| compound | space group | functional | density [g/cm^3] | nearest-neighbor distance averaged over all atoms [Å] | a-axis lattice constant [Å] | length of lattice vector c [Å] | average distance between Mo and its 8 nearest neighbours [Å] | average distance between W and its 8 nearest neighbours [Å] |
|---|---|---|---|---|---|---|---|---|
| ordered Nb3Mo0.75W0.25 | I4/mmm | r2SCAN | 9.525 | 2.818 | 9.220 | 6.507 | 2.820 | 2.826 |